First-principles data

According to r²SCAN, ordered In₀.₇₅Al₀.₂₅Sb in Amm2, no. 38 has a lattice parameter a of 4.567 Å, a lattice parameter b of 9.133 Å and a unit-cell parameter c of 12.91 Å.
According to r²SCAN, strontium zinc antimonide (SrZnSb₂) in I4/mmm, no. 139 has a lattice parameter a of 4.395 Å and a unit-cell parameter c of 23.20 Å.
According to r²SCAN+D3(BJ), ordered GaSe₀.₅S₀.₅ in R3m, no. 160 has a lattice parameter a of 3.667 Å, a unit-cell parameter c of 23.63 Å, a density of 4.534 g/cm^3, an average nearest-neighbour interatomic distance of 2.392 Å and an average spacing between neighboring layers of 7.877 Å.
At the r²SCAN level, As replacing Mo (As_Mo) in barium molybdenum oxide (BaMoO₄) in C2/c, no. 15 (1 of 4 replaced) shows a lattice parameter a of 7.900 Å, a lattice parameter b of 12.78 Å, a unit-cell parameter c of 5.584 Å, an average nearest-neighbor distance at the 4-coordinate dopant site of 1.703 Å and a ΔV_atom/V_atom of -0.789 %.